According to PBEsol, Ga4AlBAs6 (P3m1) (+2% biaxial strain in the (11-20) plane) has a V/N of 22.1 Å³/atom.